Simulation summary

A 2D sheet of In3GaTe4 was studied in PBEsol, where its calculated Eg^dir equals 1.490 eV.